First-principles data

We ran PET-OMat-S (machine-learned potential) on Li₂BeSi [No. 216] and found that its bulk modulus K is 65 GPa.
When FeGaSi [No. 216] is calculated with PET-OMat-S (machine-learned potential), the bulk modulus K is 128 GPa.
We ran PET-OMAD-S (machine-learned potential) on Na2ZnSiS4 [I-4] and found that its bulk modulus K is 36 GPa.
When CsO₃I [No. 160] is calculated with PBEsol, the bulk modulus K is 24 GPa.
We ran PBEsol on In₂GaTe₂Se [No. 164] and found that its bulk modulus K is 54 GPa.
When KNa₂AuSe₂ [No. 58] is calculated with PBEsol, the bulk modulus K is 21 GPa.
We ran PBEsol on Ni₅In [No. 65] and found that its bulk modulus K is 192 GPa.
When AuNi₅Sn₂ [No. 139] is calculated with PBEsol, the bulk modulus K is 181 GPa.